First-principles data

Crystal & Symmetry & Case & Method & Remark & Sn impurity formation energy, referenced to bulk Sn and bulk Si [eV] \\
\hline
nickel disilicide & Fm$\bar{3}$m & Si-site Sn & DFT-r2SCAN & not checked against measurements & 1.30 \\